MgRh2Sn2 (space group P4/mbm)
functional: DFT (r2SCAN)
states at the Fermi level per eV per atom of its element (Rh 4d): 0.27
states at the Fermi level per eV per atom of its element (Sn 5s): 0.033
states at the Fermi level per eV per atom of its element (Sn 5p): 0.21

La₄AsTeSe₂ (space group P2/m, No. 10)
functional: r2SCAN+rVV10
permittivity at 633 nm (ε1): 2.5
permittivity at 633 nm (ε2): 2.0

yttrium palladium gallium silicide YPd₂GaSi (space group P4/nmm, No. 129)
functional: DFT (r2SCAN)
unscreened plasma energy of free electrons: 5.17 eV
least unscreened plasma energy over polarisations: 4.21 eV
lowest plasmon: 14.88 eV
plasmonic quality −ε1/ε2 at 633 nm: 0.61
sunlight absorbed by an opaque piece: 35 %
daylight through a 10 nm film: 40 %

potassium cadmium tin telluride K₂Cd₂SnTe₄ (space group C2/m, No. 12)
functional: r2SCAN+rVV10
mean electron effective mass: 0.34 m_e